Calculated properties

* BaB5O7F3 (Cmc21): r2SCAN F 2p electron count per atom (filled states) 5.6, occupied F 2p band center relative to the valence band maximum -3.26 eV
* tetragonal In4AgSr5 (P4/mmm): r2SCAN second-order elastic constant C11 45.7 GPa, second-order elastic constant C12 22.1 GPa, second-order elastic constant C13 24.3 GPa, second-order elastic constant C33 44.3 GPa, second-order elastic constant C44 24.5 GPa, second-order elastic constant C66 29.0 GPa
* Sr2Cu3AuSn4 (P-4m2): r2SCAN partial DOS of Sr 4d states at E_F per eV and Sr atom 0.35, partial DOS of Cu 3d states at E_F per eV and Cu atom 0.11, partial DOS of Au 5d states at E_F per eV and Au atom 0.12, partial DOS of Sn 5s states at E_F per eV and Sn atom 0.067, partial DOS of Sn 5p states at E_F per eV and Sn atom 0.48
* ZrSnPo (P4/nmm): r2SCAN+rVV10 average Bader charge of Zr 1.44 e, average Bader charge of Sn -0.56 e, average Bader charge of Po -0.88 e
* hexagonal BaCoCO3F2 (P6_3): r2SCAN+U spacing between the uppermost valence band and the next one of like spin 0.00 eV
* hexagonal Ru3Zr3Ge2Si (P-62m): r2SCAN main component V_zz of the EFG tensor at Zr -2.38 ×10²¹ V/m², quadrupole asymmetry parameter for zirconium 0.15, modulus of the zirconium nuclear quadrupole coupling e²Qq/h 10.1 MHz, highest zero-field quadrupole resonance frequency of the Zr nuclei 3.02 MHz, main component V_zz of the EFG tensor at Ru 2.01 ×10²¹ V/m², quadrupole asymmetry parameter for ruthenium 0.51
* orthorhombic AgMgY3 (Cmcm): r2SCAN unscreened plasma frequency 2.58 eV, √⟨v_F²⟩ 2.81 ×10⁵ m/s, ρ_0 × λ 22.8 ×10⁻¹⁶ Ω m², lowest free-carrier plasma energy 1.88 eV, Drude plasma energy (maximum over directions) 2.99 eV, ρ_0λ along the best axis 18.0 ×10⁻¹⁶ Ω m²
* tetragonal CoYSb2 (P4/nmm): r2SCAN maximum local spin magnetic moment μ_spin within a sphere 1.31 μB
* rhombohedral AlLaF6 (R-3m): r2SCAN m_h* (ab plane) 1.8 mₑ, c-axis hole effective mass 9.9 mₑ
* triclinic WYSrBaO6 (P-1): r2SCAN+U modulus of the strontium nuclear quadrupole coupling e²Qq/h 44.9 MHz, highest zero-field quadrupole resonance frequency of the Sr nuclei 7.37 MHz
* monoclinic Fe2NaKI8 (C2/m): r2SCAN+U+rVV10 modulus of the sodium nuclear quadrupole coupling e²Qq/h 0.333 MHz, highest zero-field quadrupole resonance frequency of the Na nuclei 0.188 MHz, main component V_zz of the EFG tensor at Fe -1.72 ×10²¹ V/m², quadrupole asymmetry parameter for iron 0.02
* tetragonal Ga2AgIr2 (P4/mbm): r2SCAN λ_dip (reflectance) 410 nm, R_min at the reflectivity dip 38 %